First-principles data

Al6As2PSb3 in Cm by DFT (PBEsol) (remark: doubtful: it includes the strain energy of another functional's geometry) → energy of mixing from Al2AsSb and Al2PSb in the R3m structure -0.537 meV/atom
Al₄AsPSb₂ in Pm by DFT (PBEsol) → energy of mixing from Al2AsSb and Al2PSb in the R3m structure 1.344 meV/atom
Al₈AsP₃Sb₄ in R3m by HSE06 hybrid DFT (remark: doubtful: it includes the strain energy of another functional's geometry) → energy of mixing from Al2AsSb and Al2PSb in the R3m structure 1.087 meV/atom
Al₈As₃PSb₄ in R3m by HSE06 hybrid DFT (remark: doubtful: it includes the strain energy of another functional's geometry) → energy of mixing from Al2AsSb and Al2PSb in the R3m structure 1.058 meV/atom